DFT results

Hf<sub>3</sub>NiGe<sub>2</sub> (space group #62) by GGA-PBEsol -> energy of formation -0.71 eV/atom
Y<sub>3</sub>Ir<sub>7</sub>B<sub>2</sub> (space group #12), neutral vacancy on the Ir sublattice (V<sub>Ir</sub>) (6-fold site), 36-site supercell, all Δμ = 0 relative to the elemental phases by r²SCAN -> defect formation energy 2.47 eV
Rb2NbCl6 (space group Fm-3m), neutral He interstitial, 36-atom cell, from the pure elements by vdW-DF3-opt1 -> defect formation energy 0.40 eV
WSeS (space group Cm) by MACE-MPA-0+D3(BJ) (machine-learned potential) -> volume 19.2 Å³/atom
In3Ga3P2Sb4 (space group Cm), Pb substituting for In (site 1 of 3), 1 in 9 by HSE -> substitution energy 1.06 eV
(001)-oriented Zr<sub>2</sub>TiO<sub>6</sub> surface (space group #136), 14.1 Å thick by HISS -> ionization energy 5.96 eV
(100)-oriented ST12 Ge surface, hydrogen-terminated film, 5.9 Å thick by r²SCAN -> surface energy relative to the bulk and H2 molecules 0.360 J/m²
Ca<sub>2</sub>CoNiN<sub>2</sub> (space group #47), Os on the Co site (Os<sub>Co</sub>), substituted fraction x = 1/4 by HSE (remark: doubtful: the cell isn't fully relaxed) -> density of states within about 0.4 eV of the Fermi level 0.102 states/eV per atom, spin polarisation near the Fermi level -97.72 %, net spin moment of the cell 9 μB, largest spin moment on one atom 1.906 μB